{"compound": "RbTiPo2", "space_group": "C2/c", "method": "r2SCAN+rVV10 shifted to the HSE06 gap", "refractive index at 589 nm in a direction 3° from the b axis": 2.71, "refractive index at 589 nm nearly normal to the bc plane": 2.86, "n at 589 nm along the indicatrix axis 6° from the crystallographic c axis": 3.20}
{"compound": "Eu3Bi2S4F4", "space_group": "#139", "method": "HSE06", "calculated band gap Eg [eV]": 0.00}
{"compound": "BaZnSe2", "space_group": "#62", "method": "r2SCAN+rVV10", "me* [mₑ]": 0.48}
{"compound": "HfRu2Al10", "space_group": "#63", "method": "r2SCAN", "minimum ruthenium–aluminum bond distance d_min [angstrom]": 2.53, "Al–Al nearest-neighbor distance [angstrom]": 2.62, "minimum hafnium–aluminum bond distance d_min [angstrom]": 3.04}